Calculated properties

| Formula | Case | Functional | Shortest adsorbate–surface H–Ag distance [Å] |
|---|---|---|---|
| atomic hydrogen adsorbed on the clean (111) facet of Ag | adsorbate surface density 0.87 × 10¹⁸ m⁻² | rev-vdW-DF2 | 1.92 |